First-principles data

crystal  case  functional  remark  lower bound on log10 of the ratio of the uptake rate on H-terminated Si to that on SiO2 at 150 °C  lower bound on log10 of the ratio of the uptake rate on H-terminated Si to that on SiO2 at 250 °C  lower bound on log10 of the ratio of the uptake rate on H-terminated Si to that on SiO2 at 350 °C  upper bound on log₁₀[r_uptake(H-terminated Si)/r_uptake(SiO2)] at T = 150 °C  upper bound on log₁₀[r_uptake(H-terminated Si)/r_uptake(SiO2)] at T = 250 °C  upper bound on log₁₀[r_uptake(H-terminated Si)/r_uptake(SiO2)] at T = 350 °C
dimerized Si(100) (2×1) with one Si-H bond on every dimer atom vs. a-SiO2 with [OH] = 4.1 nm⁻²  initial uptake of HfCl4 after the inhibitor trimethoxy(propyl)silane (100 Pa; a full layer wherever it stays), at 10 Pa precursor  transition-state theory on r2SCAN+rVV10 (no better than guessing on published processes)  this method missed its lab check on sticking probabilities; first steps on ideal surfaces, not a film's selectivity; one patch of a glass that a learned potential made; the limits are for a further step that takes 1 s or no time; the slab has a lower form; this approach missed its lab check on selectivity  -20.1  -17.1  -15.0  -13.7  -11.9  -10.7